We ran r²SCAN on Sc3ZnN in R-3c and found that its states at the Fermi level per eV per atom of its element (Sc 3d) is 0.13, its states at the Fermi level per eV per atom of its element (Zn 3d) is 0.005 and its states at the Fermi level per eV per atom of its element (N 2p) is 0.003. We ran r2SCAN+rVV10 on As1 K1 Ni1 in C2/m and found that its states at the Fermi level per eV per atom of its element (Ni 3d) is 0.75, its states at the Fermi level per eV per atom of its element (As 4s) is 0.018 and its states at the Fermi level per eV per atom of its element (As 4p) is 0.74. We ran r²SCAN on NaTl-type LiCd in Fd$\bar{3}$m and found that its states at the Fermi level per eV per atom of its element (Cd 4d) is 0.004. When C1 Dy5 Si3 in P6$_3$/mcm is calculated with r²SCAN, the states at the Fermi level per eV per atom of its element (Dy 5d) is 0.70, the states at the Fermi level per eV per atom of its element (Si 3p) is 0.67 and the states at the Fermi level per eV per atom of its element (C 2p) is 0.79. We ran r²SCAN on Mg1 Mn6 P4 in P$\bar{6}$m2 and found that its states at the Fermi level per eV per atom of its element (Mn 3d) is 0.57 and its states at the Fermi level per eV per atom of its element (P 3p) is 0.16. When Ni4PtCu in Cmmm is calculated with r²SCAN, the states at the Fermi level per eV per atom of its element (Ni 3d) is 1.48, the states at the Fermi level per eV per atom of its element (Pt 5d) is 0.66 and the states at the Fermi level per eV per atom of its element (Cu 3d) is 0.42. When Ga1 La6 Mg1 in I4/mmm is calculated with r²SCAN, the states at the Fermi level per eV per atom of its element (La 5d) is 0.74, the states at the Fermi level per eV per atom of its element (La 4f) is 0.098, the states at the Fermi level per eV per atom of its element (Ga 4s) is 0.020 and the states at the Fermi level per eV per atom of its element (Ga 4p) is 0.66. We ran r2SCAN+rVV10 on Mg2ZrN2 in P-3m1 and found that its states at the Fermi level per eV per atom of its element (Zr 4d) is 0.45 and its states at the Fermi level per eV per atom of its element (N 2p) is 0.084. We ran r²SCAN on Au3 Bi1 Si1 in Imma and found that its states at the Fermi level per eV per atom of its element (Au 5d) is 0.083, its states at the Fermi level per eV per atom of its element (Si 3p) is 0.40, its states at the Fermi level per eV per atom of its element (Bi 6s) is 0.009 and its states at the Fermi level per eV per atom of its element (Bi 6p) is 0.30. We ran r²SCAN on Pd4 Ti5 V1 in P4/mmm and found that its states at the Fermi level per eV per atom of its element (Ti 3d) is 1.10, its states at the Fermi level per eV per atom of its element (V 3d) is 0.90 and its states at the Fermi level per eV per atom of its element (Pd 4d) is 0.27. We ran r²SCAN on RuRh5 in P4/mmm and found that its states at the Fermi level per eV per atom of its element (Ru 4d) is 1.08 and its states at the Fermi level per eV per atom of its element (Rh 4d) is 1.09. We ran r²SCAN on Co1 Mg1 Zn1 in Imma and found that its states at the Fermi level per eV per atom of its element (Co 3d) is 0.48 and its states at the Fermi level per eV per atom of its element (Zn 3d) is 0.010. When Ba3 Pt3 Sn1 in Cmcm is calculated with r²SCAN, the states at the Fermi level per eV per atom of its element (Ba 5d) is 0.56, the states at the Fermi level per eV per atom of its element (Pt 5d) is 0.36, the states at the Fermi level per eV per atom of its element (Sn 5s) is 0.028 and the states at the Fermi level per eV per atom of its element (Sn 5p) is 1.05. We ran r²SCAN on Ga1 La2 Ni1 in P2$_1$/m and found that its states at the Fermi level per eV per atom of its element (La 5d) is 0.94, its states at the Fermi level per eV per atom of its element (La 4f) is 0.096, its states at the Fermi level per eV per atom of its element (Ni 3d) is 0.45, its states at the Fermi level per eV per atom of its element (Ga 4s) is 0.032 and its states at the Fermi level per eV per atom of its element (Ga 4p) is 0.51. When In1 Pt1 Ru1 Zr1 in F$\bar{4}$3m is calculated with r²SCAN, the states at the Fermi level per eV per atom of its element (Zr 4d) is 0.39, the states at the Fermi level per eV per atom of its element (Ru 4d) is 0.46, the states at the Fermi level per eV per atom of its element (Pt 5d) is 0.31, the states at the Fermi level per eV per atom of its element (In 5s) is 0.032 and the states at the Fermi level per eV per atom of its element (In 5p) is 0.21. When La1 Pd1 Sn2 in Cmcm is calculated with r²SCAN, the states at the Fermi level per eV per atom of its element (La 5d) is 0.62, the states at the Fermi level per eV per atom of its element (La 4f) is 0.095, the states at the Fermi level per eV per atom of its element (Pd 4d) is 0.22, the states at the Fermi level per eV per atom of its element (Sn 5s) is 0.045 and the states at the Fermi level per eV per atom of its element (Sn 5p) is 0.28. We ran r²SCAN on Al2 Au6 Pd1 in C2/m and found that its states at the Fermi level per eV per atom of its element (Pd 4d) is 0.20, its states at the Fermi level per eV per atom of its element (Au 5d) is 0.083 and its states at the Fermi level per eV per atom of its element (Al 3p) is 0.34. We ran r²SCAN on Tc1 Zr3 in Immm and found that its states at the Fermi level per eV per atom of its element (Zr 4d) is 0.86 and its states at the Fermi level per eV per atom of its element (Tc 4d) is 0.30. When Ag4 Ca5 Pt1 in P4/mmm is calculated with r²SCAN, the states at the Fermi level per eV per atom of its element (Ca 3d) is 0.69, the states at the Fermi level per eV per atom of its element (Pt 5d) is 0.10 and the states at the Fermi level per eV per atom of its element (Ag 4d) is 0.028. We ran r²SCAN on Al20 Cr2 Gd1 in Fd$\bar{3}$m and found that its states at the Fermi level per eV per atom of its element (Gd 5d) is 0.53, its states at the Fermi level per eV per atom of its element (Gd 4f) is 0.14, its states at the Fermi level per eV per atom of its element (Cr 3d) is 0.90 and its states at the Fermi level per eV per atom of its element (Al 3p) is 0.22. We ran r²SCAN on Nb1 Sc1 Zn4 in F$\bar{4}$3m and found that its states at the Fermi level per eV per atom of its element (Sc 3d) is 0.35, its states at the Fermi level per eV per atom of its element (Nb 4d) is 0.79 and its states at the Fermi level per eV per atom of its element (Zn 3d) is 0.011. We ran r²SCAN on Ga2 Pt1 Zn1 in Cmcm and found that its states at the Fermi level per eV per atom of its element (Pt 5d) is 0.15, its states at the Fermi level per eV per atom of its element (Zn 3d) is 0.009, its states at the Fermi level per eV per atom of its element (Ga 4s) is 0.045 and its states at the Fermi level per eV per atom of its element (Ga 4p) is 0.30. When Ni1 Np1 S3 Tl1 in P2$_1$/m is calculated with r²SCAN, the states at the Fermi level per eV per atom of its element (Tl 6s) is 0.004, the states at the Fermi level per eV per atom of its element (Tl 6p) is 0.026, the states at the Fermi level per eV per atom of its element (Ni 3d) is 0.46, the states at the Fermi level per eV per atom of its element (Np 6d) is 0.033, the states at the Fermi level per eV per atom of its element (Np 5f) is 0.48 and the states at the Fermi level per eV per atom of its element (S 3p) is 0.055. When Ca1 Ga7 Zn5 in Imm2 is calculated with r²SCAN, the states at the Fermi level per eV per atom of its element (Ca 3d) is 0.24, the states at the Fermi level per eV per atom of its element (Zn 3d) is 0.012, the states at the Fermi level per eV per atom of its element (Ga 4s) is 0.13 and the states at the Fermi level per eV per atom of its element (Ga 4p) is 0.25. We ran r²SCAN on Co4 Pd1 Zr1 in F$\bar{4}$3m and found that its states at the Fermi level per eV per atom of its element (Zr 4d) is 0.66, its states at the Fermi level per eV per atom of its element (Co 3d) is 1.15 and its states at the Fermi level per eV per atom of its element (Pd 4d) is 0.47. When As2 Ge2 Sr1 in R$\bar{3}$m is calculated with r2SCAN+rVV10, the states at the Fermi level per eV per atom of its element (Sr 4d) is 0.004, the states at the Fermi level per eV per atom of its element (Ge 4s) is 0.008, the states at the Fermi level per eV per atom of its element (Ge 4p) is 0.008, the states at the Fermi level per eV per atom of its element (As 4s) is 0.003 and the states at the Fermi level per eV per atom of its element (As 4p) is 0.015. When BaAgAl in C2/m is calculated with r²SCAN, the states at the Fermi level per eV per atom of its element (Ba 5d) is 0.75, the states at the Fermi level per eV per atom of its element (Ag 4d) is 0.059 and the states at the Fermi level per eV per atom of its element (Al 3p) is 0.73. When Se4 Ta1 W1 in P$\bar{6}$m2 is calculated with r2SCAN+rVV10, the states at the Fermi level per eV per atom of its element (Ta 5d) is 0.96, the states at the Fermi level per eV per atom of its element (W 5d) is 0.099 and the states at the Fermi level per eV per atom of its element (Se 4p) is 0.088. We ran r2SCAN+rVV10 on In2 Na1 Pa1 Te4 in P2/m and found that its states at the Fermi level per eV per atom of its element (In 5s) is 0.44, its states at the Fermi level per eV per atom of its element (In 5p) is 0.024, its states at the Fermi level per eV per atom of its element (Pa 6d) is 0.53, its states at the Fermi level per eV per atom of its element (Pa 5f) is 1.05, its states at the Fermi level per eV per atom of its element (Te 5s) is 0.014 and its states at the Fermi level per eV per atom of its element (Te 5p) is 0.20. We ran r²SCAN on C3 Cu3 Mo4 Sc2 in C2/c and found that its states at the Fermi level per eV per atom of its element (Sc 3d) is 0.57, its states at the Fermi level per eV per atom of its element (Mo 4d) is 0.78, its states at the Fermi level per eV per atom of its element (Cu 3d) is 0.17 and its states at the Fermi level per eV per atom of its element (C 2p) is 0.12. We ran r²SCAN on U4Tc7Ge6 in Im-3m and found that its states at the Fermi level per eV per atom of its element (U 6d) is 0.22, its states at the Fermi level per eV per atom of its element (U 5f) is 1.29, its states at the Fermi level per eV per atom of its element (Tc 4d) is 0.20, its states at the Fermi level per eV per atom of its element (Ge 4s) is 0.004 and its states at the Fermi level per eV per atom of its element (Ge 4p) is 0.11. We ran r²SCAN on Al2 Pt1 Zn1 in Cmcm and found that its states at the Fermi level per eV per atom of its element (Pt 5d) is 0.13, its states at the Fermi level per eV per atom of its element (Zn 3d) is 0.009 and its states at the Fermi level per eV per atom of its element (Al 3p) is 0.23.